Simulation summary

According to DD-RSH-CAM, a Ba_Ga center in GaInZnO₄ (R3m) has a displacement of the Ba atom from the lattice site (charge +1) of 0.34 Å.